compound  case  functional  remark  result
interfacial diffusion of Co at the Cu(111)/β-Si$_{3}$N$_{4}$(0001) coincidence interface  9:1 surface unit cells, twist angle 0°, in-plane strain in Si$_{3}$N$_{4}$ of -0.3% and -0.3%  r²SCAN  this method missed its lab check; an idealized interface  excess energy of Co on a substitutional site over the most favorable Co configuration there 0.00 eV; energy of the Co_Cu–V_Cu pair relative to the most stable Co state there 0.78 eV; energy of the Co interstitial/interstitialcy relative to the lowest-energy Co configuration there 0.51 eV
intergranular diffusion of Co along the Σ5 (210)[001] symmetrical tilt boundary in fcc Rh  -  GGA-PBEsol  the same calculation in r2SCAN missed its lab check  excess energy of Co on a substitutional site over the most favorable Co configuration there 0.00 eV; energy of the Co_Rh–V_Rh pair relative to the most stable Co state there 1.24 eV; energy of the Co interstitial/interstitialcy relative to the lowest-energy Co configuration there 0.32 eV